Computed values

With GW (G0W0@PBE), we obtain for α-mercury(II) iodide in #137 (biaxially strained by +2.4% in the (001) plane) a calculated energy band gap of 1.91 eV. Experiment gives unstrained HgI2 (tetragonal, P42/nmc) a band gap of 2.13 eV (300 K, direct).

With GGA-PBE, we obtain for SiO2 (silicon dioxide) in #182 (biaxially strained by +2.4% in the (10-10) plane) a strain energy of 10.34 meV/atom and an average in-plane stress (σxx + σyy)/2 (tensile > 0) of 4.197 GPa.